* cubic diamond (C), substitutional K atom (KC): r2SCAN (remark: the spin is unsure) K site-projected magnetic moment inside the PAW augmentation sphere, defect charge -1 0.42 Bohr magnetons, K site-projected magnetic moment inside the PAW augmentation sphere, defect charge -2 0.18 Bohr magnetons